{"compound": "ScGa₃N₄", "space_group": "P-43m", "system": "fixed ScAl₃N₄ cell", "method": "HSE06 hybrid DFT", "mean distance to the nearest neighbour [Å]": 1.935, "mean distance from the Ga site to its 4 nearest neighbours [Å]": 1.923}
{"compound": "C₇H₈N₄Te", "space_group": "P2₁", "system": "under biaxial strain of -3% in the (010) plane, other dimensions fixed", "method": "HSE06+D3", "mean distance to the nearest neighbour [Å]": 1.206, "shortest distance from C to its first shell of neighbours [Å]": 1.081, "longest distance from C to its first shell of neighbours [Å]": 1.416}
{"compound": "FePb", "space_group": "P6/mmm", "system": "spins 120° order", "method": "GGA-PBEsol", "mean distance to the nearest neighbour [Å]": 2.716}
{"compound": "CoPdN₃", "space_group": "R3c", "system": "fixed CoPdO₃ cell", "method": "r2SCAN meta-GGA", "mean distance to the nearest neighbour [Å]": 1.841, "mean distance from the N site to its 4 nearest neighbours [Å]": 2.023}
{"compound": "Tl2Ni3Se4", "space_group": "Fmmm", "system": "+2.4% shear strain between [010] and [100]", "method": "HSE06 hybrid DFT", "mean distance to the nearest neighbour [Å]": 2.574, "shortest distance from Tl to its first shell of neighbours [Å]": 3.465, "longest distance from Tl to its first shell of neighbours [Å]": 3.905}
{"compound": "hydrogen bromide phase III", "space_group": "Cmc2₁", "system": "under biaxial strain of +2.4% in the (001) plane, other dimensions fixed", "method": "r2SCAN+D3(BJ)", "mean distance to the nearest neighbour [Å]": 1.448, "shortest distance from Br to its first shell of neighbours [Å]": 1.448, "longest distance from Br to its first shell of neighbours [Å]": 1.448}
{"compound": "WTe₃", "space_group": "Cmcm", "system": "strained +3.6% in shear between [001] and [100]", "method": "r2SCAN+rVV10", "mean distance to the nearest neighbour [Å]": 2.786, "shortest distance from W to its first shell of neighbours [Å]": 2.760, "longest distance from W to its first shell of neighbours [Å]": 2.879}
{"compound": "paramontroseite vanadium dioxide", "space_group": "Pnma", "system": "under biaxial strain of -2.4% in the (010) plane, other dimensions fixed", "method": "r2SCAN meta-GGA", "mean distance to the nearest neighbour [Å]": 1.829, "shortest distance from O to its first shell of neighbours [Å]": 1.811, "longest distance from O to its first shell of neighbours [Å]": 2.071}
{"compound": "Ta₂Zn₃Al₃", "space_group": "Pmmm", "system": "fixed Hf₂Zn₃Al₃ cell", "method": "r2SCAN meta-GGA", "mean distance to the nearest neighbour [Å]": 2.827, "mean distance from the Ta site to its 12 nearest neighbours [Å]": 2.841}
{"compound": "Ni₄In₃Sn₂Sb", "space_group": "P3m1", "system": "under biaxial strain of -3.6% in the (0001) plane, other dimensions fixed", "method": "r2SCAN meta-GGA", "mean distance to the nearest neighbour [Å]": 2.509, "shortest distance from Sb to its first shell of neighbours [Å]": 2.575, "longest distance from Sb to its first shell of neighbours [Å]": 2.602}
{"compound": "RbYS₂", "space_group": "R-3m", "system": "strained +1.2% in shear between [11-20] and [0001]", "method": "r2SCAN meta-GGA", "mean distance to the nearest neighbour [Å]": 2.900, "shortest distance from Y to its first shell of neighbours [Å]": 2.767, "longest distance from Y to its first shell of neighbours [Å]": 2.776}
{"compound": "RaCaScPO6", "space_group": "F-43m", "system": "on the lattice of RaCaScSbO6", "method": "HSE06 hybrid DFT", "mean distance to the nearest neighbour [Å]": 2.069, "mean distance from the P site to its 6 nearest neighbours [Å]": 1.805}